{"formula": "AlInSc2N4", "sg": "R-3m", "case": "uniaxial strain ∥ [0001]: +2%", "xc": "HSE03", "calculated E_g^dir [eV]": 3.052}
{"formula": "Li2RbSbBr6", "sg": "R-3", "case": "(0001) biaxial strain, ε = +1.6%", "xc": "MS2", "calculated band gap E_g [eV]": 3.1}
{"formula": "AuBa2As", "sg": "R-3m", "xc": "SCAN+rVV10", "average volume per atom [Å³/atom]": 37}
{"formula": "Pt2OsV", "sg": "P4/mmm", "xc": "r²SCAN", "formation energy [eV atom⁻¹]": -0.3}
{"formula": "NbInGa", "sg": "Cmcm", "xc": "r2SCAN+SOC", "average volume per atom [Å³/atom]": 18}
{"formula": "Pb7Se4Te3", "sg": "R3m", "xc": "r²SCAN", "unit-cell parameter a [Å]": 4.477, "c lattice constant [Å]": 76.68, "ρ [g/cm³]": 8.044, "⟨d_NN⟩ [Å]": 3.145}
{"formula": "ZrS2Br2", "sg": "C2/m", "case": "-1% biaxial strain in the (001) plane", "xc": "r2SCAN+D3(BJ)-ATM", "average volume per atom [Å³/atom]": 26}
{"formula": "CaSn2As", "sg": "P4/mmm", "xc": "GGA-PBEsol", "bulk modulus K [GPa]": 54}
{"formula": "CuIrScMg", "sg": "F-43m", "xc": "r²SCAN", "formation energy [eV atom⁻¹]": -0.5}
{"formula": "Al2Ga2B3As7", "sg": "I-4m2", "xc": "GGA-PBEsol", "bulk modulus K [GPa]": 92}
{"formula": "NiMo", "sg": "Pmma", "case": "with the lattice vectors of MoPt", "xc": "HSE", "lowest optical-branch frequency at the BZ center (negative for an imaginary mode) [cm-1]": -37.29}
{"formula": "ZnRhMg", "sg": "P-62m", "xc": "GGA-PBEsol", "lowest optical-branch frequency at the BZ center (negative for an imaginary mode) [cm-1]": 67.94}
{"formula": "SnGa2Ni2", "sg": "P-3m1", "case": "(0001) biaxial strain, ε = -1.5%", "xc": "GGA-PBEsol", "average volume per atom [Å³/atom]": 15}
{"formula": "Ga3RuSc3Ge2", "sg": "P-62m", "xc": "SevenNet-0 (machine-learned potential)", "lowest optical-branch frequency at the BZ center (negative for an imaginary mode) [cm-1]": 78.91}
{"formula": "Lu3MgO", "sg": "Pmmm", "xc": "GGA-PBEsol", "electronic density of states near the Fermi level (within about 0.2 eV) [states/eV per atom]": 0.736, "shear modulus (VRH average) [GPa]": 39.59, "Young's modulus E in the Hill approximation [GPa]": 99.60, "Drude plasma energy ħω_p averaged over directions [eV]": 3.778, "orientationally averaged ρλ figure of merit [10⁻¹⁶ Ω m²]": 14.66, "ν_VRH": 0.258}
{"formula": "Li2CdI4", "sg": "P-42m", "case": "+1.2% biaxial strain in the (001) plane", "xc": "GGA-PBEsol", "static dielectric constant κ": 6}